Simulation summary

Crystal	Theory	Formation energy [eV/atom]
wurtzite-stannite MnCu₂GeS₄	r²SCAN	-0.6